Computed values

CuIrMo₆ (space group P4/mmm), neutral Ir-on-Mo antisite defect (IrMo) (next to 4 Cu and 8 Mo), 32 atoms/cell | r2SCAN | N(E) within ~0.4 eV of EF: 0.783 states/eV per atom
Si5Ge3Sn2 (space group R3m), Sb substituting for Sn (next to 4 Si), 25% Sb | PBEsol | N(E) within ~0.4 eV of EF: 0.222 states/eV per atom
SnInLa₄Ge₄ (space group P4/m), neutral Ge-site vacancy (VGe), 30 atoms/cell | PBE+D3(BJ) | N(E) within ~0.4 eV of EF: 0.519 states/eV per atom
W3MoTe8 (space group Pm), neutral Te vacancy (site 8 of 8), 24-atom cell | optB88-vdW | N(E) within ~0.4 eV of EF: 0.358 states/eV per atom